{"compound": "α-cristobalite SiO2(101) surface with a single-silanol density of 4.9 nm⁻²", "system": "reaction O-TaCl4* + AlEt3 → O-TaEtCl3* + AlEt2Cl (ligand swap with a co-reactant; following O-H* + TaCl5 → O-TaCl4* + HCl; the grafted Ta is bonded to one O and one OH of the surface), 1.63 nm² cell", "method": "r2SCAN+rVV10", "TS distance between the Ta and C atoms that become bonded [Å]": 2.30, "TS distance between the Al and Cl atoms that become bonded [Å]": 2.24, "TS bond length of the C–Al bond that is cleaved [Å]": 2.39, "TS bond length of the Ta–Cl bond that is cleaved [Å]": 2.57, "lower bound on ν‡ (imaginary mode, absolute value) [cm^-1]": 41}